r²SCAN+rVV10 predicts that HfCl4 adsorbed on the clean GaN(10-10) surface (coverage 1.01 per nm², intact) has a closest bonding distance of adsorbate Cl to surface Ga of 2.36 Å, a closest bonding distance of adsorbate Hf to surface N of 2.10 Å and a largest change in Hf-Cl bond length on adsorption of 0.339 Å.
r²SCAN+rVV10 predicts that SiHCl3 adsorbed on bare β-Ga2O3(010) (coverage 0.73 per nm², intact) (remark: the surface is metastable, as it has a lower form; at best metastable, as a reacted form is lower in r2SCAN+rVV10) has a closest bonding distance of adsorbate Cl to surface Ga of 2.30 Å, a closest bonding distance of adsorbate Si to surface O of 1.79 Å, a closest bonding distance of adsorbate H to surface Ga of 1.74 Å, a largest change in Si-Cl bond length on adsorption of 0.279 Å and a largest change in Si-H bond length on adsorption of 0.144 Å.
r²SCAN+rVV10 gives HCl adsorbed on the clean GaP(110) surface (coverage 0.80 per nm², intact) (remark: at best metastable, as a reacted form is lower in r2SCAN+rVV10) a closest bonding distance of adsorbate Cl to surface Ga of 2.76 Å and a largest change in Cl-H bond length on adsorption of 0.010 Å.